First-principles data

GaAl$_{2}$B$_{2}$Sb$_{5}$ (R3m, rhombohedral), P = 4 GPa
functional: DFT-r2SCAN
volume: 23.5 Å³ per atom

ZrNi4Zn2Ge (P4/mmm)
functional: AM05
volume: 12.7 Å³ per atom